Computed values

| formula | method | net magnetic moment μ [μB per atom] | lab value |
|---|---|---|---|
| hcp gadolinium metal | r2SCANh | 7.97 | saturation moment per atom = 7.63 μB (hcp) |